Computed values

* first transition state in the aqueous cleavage of the Si-Cl bond of Si(SiH3)3-Cl (a cluster model of silicon after a halogen's etch) by HF, 4 further explicit waters, etchant at 1 mol/L, associative path; at this point: Si-F forms and H transfer: ωB97M-V/SMD//B3LYP-D4 Wiberg bond index of the Si–Cl bond to the leaving group 0.68, IAO charge on the central Si atom 0.27 e, partial charge on the leaving chlorine from intrinsic atomic orbital analysis -0.47 e, WBI of the forming Si–F bond 0.12